Simulation summary

Compound & System & Method & Remark & Result \\
\hline
gas-phase ligand-exchange reaction MoCl$_{4}$ + GeH$_{4}$ → MoHCl$_{3}$ + GeH$_{3}$Cl & - & PBE0-D3(BJ)//ωB97X-D3(BJ) & not checked against measurements & enthalpy of activation at 298 K (triplet pathway, from separated reactants) 96.6 kJ mol⁻¹ \\
amorphous In-Ga-Zn oxide (In:Ga:Zn = 2:1:1) & O atom (neighbours Ga at 1.92 Å (which has 4 O), Zn at 2.13 Å (4 O), Zn at 2.13 Å (4 O), In at 2.28 Å (4 O); 4.52 Å from the defect) at an O vacancy (charge +1; the missing O was bonded to 2 In, 1 Ga and 1 Zn; nearest metals Ga at 2.2 Å, Zn at 2.2 Å, In at 2.4 Å, In at 2.7 Å and In at 3.2 Å) & r2SCAN & a learned potential made the glass; this form is never the stable one in HSE06 & N$_{s}$↑ − N$_{s}$↓ in the atom's PAW sphere 0.007 electrons; p-projected spin density integrated over the atomic PAW sphere 0.043 electrons \\
amorphous In-Zn oxide (In:Zn = 2:1) & O atom (bonded to 1 In and 3 Zn at 1.94 to 2.30 Å), defect-free, quenched sample 6 & LAK on r2SCAN geometries & such values missed their lab check; a learned potential made the glass & ¹⁷O NMR quadrupolar coupling parameter C_Q -2.69 MHz \\
lone W atom adsorbed on Ag(111) with both in-plane lattice constants expanded by 1.5% & - & PBEsol & not checked against measurements & adatom migration barrier for hopping in the most favourable direction 0.030 eV \\